{"formula": "triclinic MgPb3S3Se", "sg": "No. 1", "case": "point defect Va_{Mg}⁰, 32-atom cell, from the pure elements", "xc": "DFT-PBEsol", "energy of formation [eV]": 3.70}
{"formula": "tetragonal BaLa4 (101)", "sg": "No. 139", "case": "7.3 Å film", "xc": "DFT-PBEsol", "workfunction [eV]": 2.82}